Simulation summary

trigonal NiAgPd2Al2 (space group P3m1) / SCAN+rVV10 (remark: doubtful: it includes the strain energy of another functional's geometry) / formation energy -0.61 eV per atom
tetragonal Mn2Zn2N (space group P4/mmm) / MACE-MPA-0 (machine-learned potential) / bulk elastic modulus 87 GPa
TiVRh (space group P2/c) / r2SCAN+SOC / density of states within about 0.4 eV of the Fermi energy 0.970 states/eV per atom
Ca6Tl2O (space group Fm-3m) / HSE / volume 27.7 Å³ per atom
hexagonal Zr2PbP (space group P63/mmc), -1.5% (10-10) biaxial strain, out-of-plane dimension fixed / GGA-PBEsol / energy difference ΔE with respect to the unstrained lattice 7.023 meV/atom / ⟨σ_∥⟩ (tension positive) -3.733 GPa
monoclinic Mg2SnCdS4 (space group C2/m) / GGA-PBEsol / lowest zone-centre optic mode frequency (negative when imaginary) 70.40 1/cm / mean clamped-ion dielectric constant 9.253 / long-wavelength refractive index n_∞ averaged over polarisation directions 3.042
orthorhombic Mg5BeNiSe8 (space group Immm) / TASK / direction-averaged hole mass m_h (harmonic mean) 0.569 mₑ
tetragonal Rb3AlF6 (space group I4/mmm) / G0W0+BSE / E_B of the lowest-lying direct exciton 1.454 eV / n_BSE(589 nm) 1.398
orthorhombic Cu2Bi2SnO4SeS (space group Cmcm) / r²SCAN / ρ 8.406 g/cm^3 / mean nearest-neighbour distance 2.320 Å / unit-cell edge length a 5.328 Å / b 23.38 Å / c-axis length 5.320 Å / mean bond length between the Sn site and its 8 nearest neighbours 2.258 Å
hexagonal LuAg2 (space group P6/mmm) / PET-MAD-S 1.6 (machine-learned potential) / Hill shear modulus 22.39 GPa / polycrystalline Young's modulus (Hill) 61.31 GPa / c11 133.8 GPa / c12 91.51 GPa / c13 45.61 GPa / c33 96.82 GPa
monoclinic Lu6P2SbAs3 (space group Cm) / PET-OMat-S (machine-learned potential) / Hill shear modulus 51.08 GPa / polycrystalline Young's modulus (Hill) 126.2 GPa / Poisson's ratio (Hill) 0.236 / polycrystalline longitudinal sound velocity 4.131 km/s / polycrystalline shear wave velocity 2.429 km/s / θ_D^el 280.6 K
orthorhombic CaMgPb2P4 (space group Aem2) / r²SCAN / ρ 4.347 g/cm^3 / mean nearest-neighbour distance 2.584 Å / unit-cell edge length a 8.776 Å / b 8.581 Å / c-axis length 12.23 Å
TaVCo (space group P4/nbm) / r²SCAN / ρ 11.55 g/cm^3 / mean nearest-neighbour distance 2.451 Å / unit-cell edge length a 5.895 Å / c-axis length 9.623 Å / mean bond length between the V site and its 15 nearest neighbours 2.841 Å
GeSSe (space group I212121) / GLLB-SC (remark: doubtful) / direction-averaged hole mass m_h (harmonic mean) 0.635 mₑ
monoclinic C6H6INO (space group P21), 1.5 GPa / RS-DDH (remark: doubtful: the cell may not be fully relaxed) / calculated electronic band gap 5.33 eV
FeCo2Pt5Ni2 (space group P2/m) / PBEsol+DMFT / largest persistent d-electron local moment in the paramagnet 2.641 μB / instantaneous d-shell moment (maximum over sites) 2.857 μB
trigonal AuCu3Sn4 (space group P-3m1), -0.5% axial strain in the [11-20] direction / PET-MAD-S 1.6 (machine-learned potential) / volume 19.7 Å³ per atom
Y2Ni3 (space group Cmce), on the lattice of Sc2Ni3 / HSE / density of states within about 0.2 eV of the Fermi energy 0.346 states/eV per atom / Hill shear modulus 44.41 GPa / polycrystalline Young's modulus (Hill) 122.9 GPa / Poisson's ratio (Hill) 0.384 / polycrystalline longitudinal sound velocity 5.487 km/s / polycrystalline shear wave velocity 2.379 km/s
orthorhombic CH4N2O (space group Pnma) / HSE06+D3 / calculated electronic band gap 6.90 eV
monoclinic Cd6S2Se3Te (space group Pm) / HSE06@PBE / calculated electronic band gap 1.08 eV
tetragonal Li4Au3Sb (space group I4/mmm) / GGA-PBEsol / c33 74.54 GPa / c44 43.30 GPa / Poisson's ratio (Hill) 0.290 / polycrystalline longitudinal sound velocity 3.171 km/s / polycrystalline shear wave velocity 1.725 km/s / θ_D^el 229.2 K
Al2Ga2S5Se (space group C2) / GGA-PBEsol / calculated electronic band gap 1.12 eV
orthorhombic SrCuSe2 (space group Cmcm) / r²SCAN / volume 26.2 Å³ per atom
orthorhombic SrMnPtAs2 (space group F222) / GGA-PBEsol / density of states within about 0.4 eV of the Fermi energy 0.577 states/eV per atom / maximum atom-resolved spin moment 3.145 μB